Calculated properties

crystal  system  method  remark  result
amorphous Ga-Zn mixed oxide with a molar Ga-to-Zn ratio of 1:5  O atom (bonded to 1 Ga and 3 Zn; 2.83 Å from the defect) at an O vacancy holding one H (charge +1; as H on metal; the missing O was bonded to 2 Ga and 1 Zn; nearest metals Ga at 1.7 Å, Zn at 1.8 Å, Ga at 3.0 Å, Zn at 3.5 Å and Zn at 3.5 Å)  r²SCAN  not checked against measurements; a learned potential made the glass; includes a lasting rearrangement of the glass; without the cell's charged background, about 0.2 eV higher per unit of positive charge; with the core hole its sign may differ  initial-state O 1s binding-energy shift (relative to its element's mean in the defect-free film) -0.19 eV; initial-state O 1s binding-energy shift (relative to the same atom without the defect) -0.23 eV
single Cu adatom on Ta(110) with Ni in a quarter of its top layer  -  transition-state theory on r²SCAN+rVV10 with PBEsol's prefactor  not checked against measurements; the program warned about an electronic state; the slab's magnetism may be an artefact; the added element's arrangement is assumed  rate per path of hopping in the easiest direction (25 °C) 120 s⁻¹; rate per path of hopping in the easiest direction (100 °C) 14000 s⁻¹; rate per path of hopping in the easiest direction (250 °C) 3.3e+06 s⁻¹; rate per path of hopping in the easiest direction (400 °C) 6.8e+07 s⁻¹